Computed values

With HSE06, we obtain for Al₂Ru (space group Pnma) a mean atomic volume of 13.7 Å³/atom.
Calculations on Cr3Si-type AlNb₃ (-1% uniaxial strain along [001]) with r²SCAN yield a mass density of 7.294 g/cm3, a mean NN distance of 2.639 Å, a minimum first-shell distance around Al of 2.890 Å, a maximum distance from Al to its first-shell neighbors of 2.903 Å and a mean ε_trans of 0.448 %. In experiments on unstrained AlNb3 (Pm-3n), the density is 7.2 g/cm³.
Calculations on TiAg₂Te₃ (space group Cmc2₁) with SevenNet-0 (machine-learned potential) yield a Hill-averaged shear modulus G_H of 7.43 GPa, a Hill-averaged Young's modulus of 20.90 GPa, a ν_H of 0.406, a longitudinal acoustic velocity (polycrystalline average) of 2.934 km/s, a transverse elastic wave velocity in the polycrystal of 1.164 km/s and a θ_D from elastic constants of 122.9 K.
Calculations on TiCoCu (space group I4mm) (+2.4% biaxial strain in the (001) plane) with r²SCAN yield a computed energy band gap of 0.00 eV.